DFT results

transition-state theory on r2SCAN+rVV10 run on clean W(110), tetrakis(dimethylamido)hafnium adsorbed on a full inhibitor layer of phenol (bound by phenol → C6H5O* + ½ H2; 2.7 per nm²), A = 1.48 nm², P = 10 Pa (remark: not checked against measurements; with estimated vibrations) finished: log₁₀ of the equilibrium fractional surface coverage of the undissociated molecule at 250 °C, reactions excluded = -6.2
ωB97M-V//r2SCAN+rVV10 run on amorphous SiO2 with 4.1 OH/nm², reaction O-H* + HfCp(NMe2)3 → O-Hf(C5H5)(NMe2)2* + HNMe2 (HfCp(NMe2)3 = (cyclopentadienyl)tris(dimethylamido)hafnium) at a full inhibitor layer of (dimethylamino)dimethyl(octyl)silane (bound by SiMe2(nOct)(NMe2) + H* → SiC10H23* + C2H7N; 2.8 per nm²), less one molecule per cell,, slab cell with a surface area of 1.45 nm² (remark: not checked against measurements; one patch of a glass that a learned potential made; the reference layer relaxed to a lower form; the slab has a lower form) finished: reaction energy from the separated reactants to the adsorbed products = -1.14 eV
r2SCAN+rVV10 run on clean Ru(0001), reaction [C6H6N]* + HfCp2Me2 → Me* + [C6H6N]Hf(C5H5)2Me* (HfCp2Me2 = bis(cyclopentadienyl)dimethylhafnium) at a full inhibitor layer of aniline (bound by aniline → C6H6N* + ½ H2; 1.9 per nm²), less one molecule per cell,, slab cell with a surface area of 1.57 nm² (remark: not checked against measurements) finished: reaction energy from the separated reactants to the adsorbed products = -1.83 eV
transition-state theory on optB88-vdW//r2SCAN+rVV10 run on amorphous HfO2 with 6.7 OH/nm², reaction [C6H5O3P]H* + HfCl4 → [C6H5O3P]HfCl3* + HCl at a full inhibitor layer of phenylphosphonic acid (bound by PhPO3H2 + OH* → PC6H5O3* + H* + H2O; 3.3 per nm²), less one molecule per cell,, A = 1.19 nm², P = 10 Pa (remark: not checked against measurements; one patch of a glass that a learned potential made; with estimated vibrations) finished: lg(r_net / s⁻¹) per site, competing pathways excluded, T = 150 °C = 4.1, lg(r_net / s⁻¹) per site, competing pathways excluded, T = 250 °C = 4.1, lg(r_net / s⁻¹) per site, competing pathways excluded, T = 350 °C = 4.1
RPBE//r2SCAN+rVV10 run on (111)-oriented TiN terminated by a full monolayer of NH instead of the next plane of nitrogen, reaction Mo(CO)6 → Mo(CO)5* + CO, slab cell with a surface area of 0.93 nm² (remark: r2SCAN+rVV10 missed its lab check on barriers; a lower path may exist) finished: activation energy from the adsorbed state = 1.49 eV, saddle-point energy relative to the isolated reactants = 1.71 eV
r2SCAN+rVV10 run on clean Cu(111), reaction Mn(iPr-amd)2 → C16H33MnN4* + H* (by C-H scission; Mn(iPr-amd)2 = bis(N,N'-diisopropylacetamidinato)manganese), slab cell with a surface area of 1.48 nm² (remark: crowded by its periodic images) finished: C–H separation at the saddle point for the bond that breaks = 1.68 Å, lower bound on the saddle-point imaginary frequency = 789 1/cm
HSE06-D3(BJ)//r2SCAN+rVV10 run on a-Al2O3:OH (7.2 per nm²) with Ru(chd)(CO)2* from the Ru(chd)(CO)3 → Ru(chd)(CO)2* + CO step, reaction Ru(chd)(CO)2* + H2 → Ru(chd)(CO)(H2)* + CO, slab cell with a surface area of 1.11 nm² (remark: not checked against measurements; one patch of a glass that a learned potential made; the ligand could probably leave far faster unaided; the slab has a lower form) finished: activation energy from the adsorbed state = 1.85 eV, saddle-point energy relative to the isolated reactants = 1.73 eV